{"formula": "La2Sn3SiSb2", "sg": "Fmmm", "xc": "HSE06 hybrid DFT", "remark": "doubtful: the cell and its end members may not have kept one structure", "alloy formation enthalpy from the P4/mmm parent compounds LaSn2Sb and LaSi2Sb [meV/atom]": 28.40}